{"compound": "V on Mo's site in amorphous MoN", "system": "mean over sites", "method": "r2SCAN meta-GGA", "remark": "not checked against measurements; a learned potential made the glass; sites were chosen for an easy hop of the host's atom", "migration barrier into a neighboring Mo vacancy [eV]": 0.96}
{"compound": "Sb substituting for Mo in amorphous Mo2C", "system": "average over sites", "method": "PBEsol on r2SCAN geometries", "remark": "not checked against measurements; a learned potential made the glass; only 2 sites gave a value; sites were chosen for an easy hop of the host's atom", "migration barrier into a neighboring Mo vacancy [eV]": 0.57}